Computed values

formula & space group & case & method & surface energy [J/m²] \\
\hline
NiCoRu & I4mm & (100) slab, slab thickness = 10.2 Å & MACE-MPA-0 (machine-learned potential) & 2.53 \\